Computed values

crystal	symmetry	method	magnetization M [μB/atom]	measured
Li2PtH2	I4/mmm	vdW-DF-cx	0.00	-
PbCdSe2	R-3m	r2SCAN+rVV10	0.00	-
CaMg2NiIn2	Cmcm	r2SCAN meta-GGA	0.00	-
ilmenite CdTiO3	R-3	vdW-DF3-opt2	0.00	-
CoNi2Be2Si2	R-3m	DFT (PBEsol)	0.00	-
Sr2H2(BH4)Br	R3m	r2SCAN meta-GGA	0.00	-
LiBa2NpO6	I4/m	r2SCAN meta-GGA	0.00	-
ThIrSi	P6_3/mmc	r2SCAN meta-GGA	0.00	-
LuCoC2	P4/nmm	r2SCAN meta-GGA	0.00	-
Nb3O7F	Cmmm	r2SCAN meta-GGA	0.00	-
Mg3Ga2As4	P-3m1	r2SCAN+rVV10	0.00	-
RbCu3S2	C2/m	HSE06 hybrid DFT	0.00	-
ZrReBe	Pnma	DFT (PBEsol)	0.00	-
ZnSb2O6	P-31m	r2SCAN meta-GGA	0.00	-
Ac3Al2S7	P6_3	r2SCAN meta-GGA	0.00	-
BeF2	P6/m	r2SCAN+rVV10	0.00	-
CaAlSi	Cmcm	r2SCAN meta-GGA	0.00	-
CaYN3	Cm	r2SCAN meta-GGA	0.00	-
GaAlCl4	Pnma	r2SCAN+D4	0.00	-
wulfenite (PbMoO4)	I41/a	r2SCAN+rVV10	0.00	-
Ba2ZnTeO6	C2/m	r2SCAN meta-GGA	0.00	-
SrCaPb	Pnma	r2SCAN+rVV10	0.00	-
HfTiNi	Ima2	r2SCAN meta-GGA	0.00	-
PbLuCuSe3	Cmcm	HSE06 hybrid DFT	0.00	-
Ru3RhB6	P3m1	r2SCAN meta-GGA	0.00	-
RuZn3	I4/mmm	r2SCAN meta-GGA	0.00	-
BaTh2Pd3P3	P-6m2	r2SCAN meta-GGA	0.00	-
Al(N3)Cl2	P-1	r2SCAN+rVV10	0.00	-
CsCl-type FeRh	-	r2SCAN meta-GGA	2.21	saturation moment per atom = 1.85 μB (CsCl-type, polycrystal, 52.0 at.% Rh; high-temperature ferromagnetic phase, extrapolated to 0 K, magnetization)
Na3AgO	Pm-3m	r2SCAN meta-GGA	0.00	-
CsLa(CN2)2	R-3m	r2SCAN meta-GGA	0.00	-
KSn2SbTe4	C2/m	r2SCAN+rVV10	0.00	-